| formula | system | functional | result |
|---|---|---|---|
| rock-salt MgO | carbon at an interstitial site (C_i), neutral charge state, spin magnetic moment 2 μB | DFT (r2SCAN) | C self-force constant along the softest principal axis 11.5 eV/Å²; C self-force constant in the principal direction of intermediate stiffness 11.5 eV/Å²; on-site force constant of C along the stiffest direction 61.3 eV/Å² |
| zinc-blende Ge0.5Si0.5 | germanium-site carbon (CGe), ordered approximant, zero net defect charge | DFT (r2SCAN) | isotropic on-site force constant of C 12.5 eV/Å² |